Computed values

formula; space group; system; functional; remark; result
TeO2; P2_12_12_1; manganese at the tellurium position (MnTe), 1/8 substitution; r²SCAN; -; energy of substitution -1.0 eV
(11-20)-oriented NiB4 surface; R-3m; 8.7 Å slab; PBEsol; -; surface energy 2.5 J/m2
Pt2ZnGe2; P-3m1; -; PET-OMAD-S (machine-learned potential); -; minimum optical phonon frequency ω_min at the Γ point (imaginary modes negative) 64.93 cm^-1
(1 1 0)-oriented Ba2SrMg surface; P4mm; 9.0 Å slab; LDA; -; work function Φ 1.2 eV
In6NPAs4; Pm; neutral interstitial copper (Cu(i)), 24-atom cell, μ_i = μ_i(pure element); SevenNet-0 (machine-learned potential); -; formation energy 0.5 eV
(0 0 1)-oriented Ti2Ge surface; I4/mmm; 21.4 Å slab; LDA; doubtful: it includes the strain energy of another functional's geometry; surface energy 1.7 J/m2
(1 1 0)-oriented Ti3Au5 surface; P4/mmm; 9.6 Å slab; PBEsol; -; "density of states N(E) averaged over approximately E_F ± 0.2 eV 0.897 states/eV per atom; degree of spin polarisation around E_F 8.74 %; maximum local spin moment 0.873 μB"
Zr2NbIn; -; (110) film, about 12 Å thick, with Pb for the outermost In; r²SCAN; -; work function Φ 4.3 eV